Simulation summary

r²SCAN run on YScMg4 (space group F-43m) finished: Y 4d partial density of states at the Fermi level per eV per Y atom = 1.74, Sc 3d partial density of states at the Fermi level per eV per Sc atom = 2.39